First-principles data

| Crystal | System | Theory | Pd–F distance (center to ligand) [angstrom] | Shortest Pd–O bond length (central atom to ligand) [angstrom] | Longest Pd–O distance from the central atom to a ligand [angstrom] | Narrowest F–Pd–O angle [°] | Maximum F–Pd–O valence angle [°] | Angle O-Pd-O [°] |
|---|---|---|---|---|---|---|---|---|
| gaseous PdF(hfac)⁺ | doublet, cation of: fluoro(hexafluoroacetylacetonato)palladium | ωB97X-D3(BJ) | 1.820 | 2.029 | 2.059 | 92 | 178 | 90 |